Task: estimate the RPA@r2SCAN result for hexagonal CaP (P-6m2).
Answer: ΔEf -1.16 eV per atom